Simulation summary

When a nearest-neighbor F$_\text{O}$–V$_\text{Si}$ pair in zircon-type O$_{4}$SiZr (charge 0, spin 1/2, about Cs symmetry, nucleus: Zr with 8 O at 2.14 to 2.20 Å, 2.16 Å from the atom with the most spin) is calculated with hybrid DFT (HSE06) (remark: the isotropic part lacks core polarization), the ⁹¹Zr dipolar hyperfine term T (A∥ = a$_{iso}$ + 2T) is -0.42 MHz. We ran PBEsol on r²SCAN geometries on one Y atom inserted into an a-C:H network containing 36% hydrogen (+2 charge state, Fermi level at the middle of the gap, averaged over supercells using the most stable site in each) (remark: not checked against measurements; the glass is a bond-switching model; charge or spin leaves the guest in some cells; the glass settled further in some cells) and found that its E$_{sol}$ vs. bulk Y is 1.57 eV and its solution energy relative to a free yttrium atom is -3.05 eV. We ran DLPNO-CCSD(T)/CBS//B3LYP-D4 plus ωB97M-V/SMD solvation on Si-H scission by F⁻ (aq., Si(SiH$_{3}$)$_{3}$-H cluster for Si) (explicit solvation by 2 further H2O, 1 mol dm⁻³ etchant, by an associative mechanism) (remark: this method missed its lab check; the change with temperature is unreliable) and found that its common logarithm of the transition-state theory (TST) rate per bond per second in 1 molar etchant at 80 °C is -4.6. We ran HSE06 on r²SCAN+rVV10 geometries on rutile-type TiO$_{2}$ with 1 substitutional La on the Ti sublattice and 1 interstitial Li per 16-formula-unit cell (lowest-energy config. found, stress σ = 0, s.g. P1) (remark: not checked against measurements; the rutile cell is partly reconstructed; the rutile cell can't hold a distortion that may lower it) and found that its theoretical band gap is 3.58 eV. When wurtzite-type GaN with strontium substituted on 16.7% and tin on 16.7% of the cation sites (stress-free, Ga$_{32}$Sr$_{8}$Sn$_{8}$N$_{48}$ SQS supercell, one configuration) is calculated with r²SCAN+rVV10, the mean Bader net atomic charge on gallium is 1.62 e, the mean Bader net atomic charge on strontium is 1.45 e, the mean Bader net atomic charge on tin is 1.98 e and the mean Bader net atomic charge on nitrogen is -1.66 e. When the band of the antisymmetric deformation of CH3 bonded to two Mo and Pt (mixed with the antisymmetric deformation of CH3 bonded to Pt; the higher in wavenumber of 2 such; one mode per cell) at the reacting site after the step Pt(MeCp)Me3 → Pt(MeCp)Me2* + Me* on uncovered (110) face of molybdenum (cell area 1.1 nm²) is calculated with DFT-PBEsol (remark: such values missed their lab check in r2SCAN+rVV10; other bonds also changed, which the equation doesn't show; the product may have lower forms), the ω$_{harm}$ is 1363 cm-1. When an O atom (neighbours Ga at 1.86 Å (which has 4 O), Zn at 2.04 Å (5 O), In at 2.18 Å (6 O), In at 2.46 Å (6 O)) in a-In–Ga–Zn–O with cation ratio In:Ga:Zn = 2:1:1 (pristine structure from quench run 7, 1 eV line broadening, absolute energy scale set by the measured peak of ZnO) is calculated with r²SCAN with half a core hole (remark: not checked against measurements; a learned potential made the glass), the O K-edge peak absorption cross section (single peak) is 1.42 Mb. We ran RPBE//rev-vdW-DF2 on the reaction cyclo[C(CH2)CCCHCH]* → cyclo[C(CH)CCCHCH]* + H* on Al-terminated D023-ZrAl3(110) (remark: not checked against measurements) and found that its reaction energy at infinite separation of the adsorbed species is 0.34 eV. When an uncharged 180° wall between polar domains in SnS-structured monolayer GeS (at +4% strain along the armchair axis with the other axis held, started on a row with an upper metal, two walls per 6 cells) is calculated with DFT-PBEsol (remark: not checked against measurements; the wall may be at a saddle, and functionals differ widely), the σ$_{DW}$ (negative if stripe domains are more stable) is 93.14 meV/Å and the ratio of the peak polar displacement between domain walls to that of the monodomain layer is 0.99. We ran DD-r²SCAN on Si on P's site in zinc-blende GaP in F-43m (net spin 1 μB at charge 0 and 0 μB at charge -1) (remark: such values missed their lab check) and found that its vertical PL energy, conduction band electron captured by the defect at q = 0 is 2.00 eV and its vertical photoionisation energy for hole release from charge state 0 is 0.35 eV. When S at a vacancy trap site in Ti in No. 194 (S adjacent to 10 Ti, relative to the vacancy-free host and S$_{2}$ gas) is calculated with DFT (r2SCAN) (remark: not checked against measurements), the solution energy without ZPE correction is -1.81 eV and the ZPE-corrected solution energy is -1.79 eV. We ran RPBE on r²SCAN geometries on solute Bi atoms in AlMo$_{3}$ in No. 223 (rich limits from the elemental reference phases or the onset of spontaneous vacancy formation, neglecting secondary compound phases) (remark: the same calculation in r2SCAN missed its lab check; this route is in doubt) and found that its equilibrium E$_{a}$ for Mo-vacancy-assisted diffusion from the ground-state site, Mo-rich is 6.92 eV and its equilibrium activation energy for diffusion by the Mo vacancy mechanism, relative to its most stable site (Al-rich limit) is 5.39 eV. When an O atom (bonded to 3 In and 1 Ga at 1.89 to 2.28 Å) in a-InGaO (In:Ga = 3:1) (sample 5, generated by quenching, no defect introduced) is calculated with r²SCAN with semicore states (remark: such values missed their lab check; a learned potential made the glass), the ¹⁷O QCC (C_Q) is 1.66 MHz. When gaseous CF3CH2OCF2CHF2 (name: 1,1,2,2-tetrafluoroethyl 2,2,2-trifluoroethyl ether) is calculated with binary-encounter-Bethe (BEB) theory on G0W0 levels//ωB97X-D3(BJ) (remark: not checked against measurements), the total ionization cross section at an incident electron energy of 200 eV is 15.1 Å², the total ionization cross section at an incident electron energy of 500 eV is 9.94 Å² and the total ionization cross section at an incident electron energy of 1000 eV is 6.33 Å². When Al on Si's site with added H near the interface of nitrided SiO2 on the polar faces of 4H-SiC (4H-SiC (0001) Si-face/SiO$_{2}$ after nitridation, interface 1, 0.5 Å into the 4H-SiC) is calculated with HISS (remark: one site in one model; not checked against measurements), the E$_{bind}$ of H (isolated-atom reference, positive = stable against loss of the atom), same charge -1 with and without the atom is 1.98 eV and the E$_{b}$ vs. free H atom (E$_{F}$ = E$_{c}$ of 4H-SiC, > 0 if bound) is 3.35 eV. When Ge_2Si≡Ge• near SiO$_{2}$ on relaxed Si$_{0.25}$Ge$_{0.75}$(001) (0.5 Å into the Si0.25Ge0.75 from interface 2, total charge 0, reaction: Ge• + HCl → Ge-Cl + H) is calculated with HISS (remark: one path at one site in one model; the released atom ends up bonded, not free; an end point may not be fully relaxed; more than one step, with one saddle converged; not checked against measurements), the reverse reaction barrier is 1.32 eV. When the Nb$_\text{Ga}$ defect in GaN (charge 0, spin 1, about C3v symmetry, nucleus: N with 3 Ga at 1.93 Å and 1 Nb at 2.16 Å, 2.16 Å from the atom with the most spin) is calculated with hybrid DFT (HSE06), the smallest-magnitude principal value of the ¹⁴N hyperfine tensor is -2.53 MHz, the intermediate-magnitude principal value of the ¹⁴N hyperfine tensor is -2.53 MHz, the largest-magnitude principal value of the ¹⁴N hyperfine tensor is -4.62 MHz and the core-polarization correction to the ¹⁴N Fermi-contact hyperfine coupling is -0.29 MHz. When the gas-phase ligand exchange Cu(dmap)2 + Al(CH3)2Cl → Cu(dmap)Cl + Al(dmap)(CH3)2 (dmap: 1-dimethylamino-2-propoxide) is calculated with transition-state theory with Eckart tunneling on PBE0-D3(BJ)//ωB97X-D3(BJ) (remark: not checked against measurements; in ωB97M-V at 300 °C it's limited by collisions, so only an upper bound; overstated, as the saddle lies below the reactants; the pair may be trapped as a complex), the base-10 logarithm of the limiting high-pressure rate constant k$_{∞}$ in cm³ molecule⁻¹ s⁻¹ at 100 °C is -9.6, the base-10 logarithm of the limiting high-pressure rate constant k$_{∞}$ in cm³ molecule⁻¹ s⁻¹ at 200 °C is -9.5, the base-10 logarithm of the limiting high-pressure rate constant k$_{∞}$ in cm³ molecule⁻¹ s⁻¹ at 300 °C is -9.5 and the base-10 logarithm of the limiting high-pressure rate constant k$_{∞}$ in cm³ molecule⁻¹ s⁻¹ at 400 °C is -9.8. We ran r²SCAN+rVV10 on bare Ag(100) following fluorine adsorption, 0.8 × 10¹⁴ cm⁻² F added (1.33 nm² surface cell) and found that its pre-modification mean Bader charge of surface Ag that becomes bonded to 1 added F is -0.02 e, its avg. Bader partial charge, surface Ag carrying 1 added F, after modification is 0.14 e, its average initial length of the Ag–Ag back bonds left unbroken by the modification, for surface Ag atoms that bond to 1 added F is 2.870 Å and its average backbond length to Ag after the modification for surface Ag bound to 1 of the added F (intact backbonds only) is 2.891 Å. We ran r²SCAN ΔSCF on r²SCAN+rVV10 geometries on a surface Al atom (bonded to 3 N, and to C of the adsorbate; 1.7 Å below the adsorbate-free surface's top heavy atom) beside intact adsorbed AlMe2Cl on F/AlN(0001) at θ = 0.75 F per surface Al (at a coverage of 1.00/nm²) (remark: its lab check passed, but had no case like this; the slab has an unscreened polarization field; the slab's own field lowers the top's lines by roughly 0.55 eV against the substrate's; at best metastable, as a reacted form is lower; a bond of the surface opens) and found that its aluminum 2p3/2 core-electron binding energy shift (ΔCEBE) from the same level in the substrate is 0.03 eV and its initial-state term of ΔE$_{B}$(Al 2p3/2) relative to the substrate line is -0.04 eV. When a Ga atom (bonded to 4 O; 3.25 Å from the defect) at an O vacancy holding one H (charge -1; as H on metal; the missing O was bonded to 1 In, 1 Ga and 1 Zn; nearest metals Zn at 1.9 Å, Ga at 1.9 Å, In at 2.2 Å, Ga at 3.2 Å and In at 3.7 Å) in a-In–Ga–Zn–O with cation ratio In:Ga:Zn = 3:2:1 is calculated with DFT (r2SCAN) (remark: such values missed their lab check; a learned potential made the glass; metals trap two of the electrons, and in HSE06 such forms are almost never as stable as charge +1; the sign means little, as η is near 1), the ⁷¹Ga quadrupole coupling constant (C_Q) is 19.5 MHz and the EFG tensor asymmetry is 0.98. We ran DFT (r2SCAN) on bulk diffusion of Ar in Rh (remark: this method missed its lab check) and found that its activation energy for diffusion (including any defect formation energy) is 2.72 eV. We ran DFT (LDA) on perovskite CaTiO3 with 4 Bi for Ca and 4 Sc for Ti in 8 formula units (one quasi-random cell, stress-free, space group Cc, pseudocubic axes a ≤ b ≤ c, single domain at 0 K and fixed strain) (remark: the same calculation in r2SCAN+rVV10 missed its lab check; the perovskite cell's tilts and polarity may come from its cation order; the cell is polar, so this may be a frozen ferroelectric's response; r2SCAN+rVV10 overestimates undoped CaTiO3's permittivity) and found that its lowest principal static k-value is 45.9, its median eigenvalue of the static permittivity tensor ε$_{s}$ is 46.0 and its max. principal static k-value is 55.9. We ran a mean-field microkinetic model on r²SCAN+rVV10//rev-vdW-DF2 (worse than guessing on published processes) on thermal ALD of IrAl on Al/Ir-terminated IrAl(110) from Ir(C2H4)2Cp, then Al(CH3)3 (doses: 10 Pa for 2 s then 100 Pa for 10 s, with 5 s purges) (remark: this model missed its lab check; the model has no sink for the precursor's carbon, so any that stays limits growth; no growth of IrAl; that may be false, as this functional puts deposition too far uphill) and found that its net GPC (Al, 100 °C) is 0.00 atoms/nm² and its net GPC (Ir, 100 °C) is 0.00 atoms/nm².